When the cobalt niobium telluride Co2NbTe6 (space group P63/mmc) is calculated with r2SCAN+rVV10 (remark: the magnetic order is undecided), the total magnetic moment per atom is 0.00 μB/atom.

We ran r2SCAN+U on ZnNi2GeO5 (space group Imma) and found that its site magnetic moment (max.) is 1.68 Bohr magnetons, its net magnetization is 0.13 T and its lowest energy among non-FM spin configurations, referenced to FM is -57 meV per magnetic atom.

When ScHfTi2CoPd11 (space group Amm2) is calculated with r2SCAN meta-GGA, the E_f is -0.70 eV per atom.

When the Ba-Co-Pd compound BaCoPd4 (space group P-6m2) is calculated with DFT (PBEsol), the bulk modulus K is 116 GPa.